| Crystal | Space group | System | Method | Remark | Zr 3d initial-state CLS (binding-energy scale, perfect-crystal reference) of one atom at a distance of 0.0 Å from the defect centre [eV] | Zr 3d initial-state CLS (binding-energy scale, perfect-crystal reference) of one atom at a distance of 2.6 Å from the defect centre [eV] | Zr 3d initial-state CLS (binding-energy scale, perfect-crystal reference) of one atom at a distance of 2.8 Å from the defect centre [eV] | Initial-state ΔE_B(Zr 3d), defective minus perfect crystal, for a single atom 2.9 Å from the defect centre (lower signed value of 2 site types there) [eV] | Initial-state Zr 3d core-level binding energy shift relative to the pristine crystal for an atom 2.9 Å from the defect center (higher value of 2 inequivalent site types at that distance) [eV] | Zr 3d initial-state CLS (binding-energy scale, perfect-crystal reference) of one atom at a distance of 3.0 Å from the defect centre [eV] |
|---|---|---|---|---|---|---|---|---|---|---|
| monoclinic ZrO2 | P21/c | interstitial Zr, charge 0 | DFT-r2SCAN | such values missed their lab check, which had only other elements | -2.68 | -1.16 | -0.87 | -0.48 | -0.33 | -0.36 |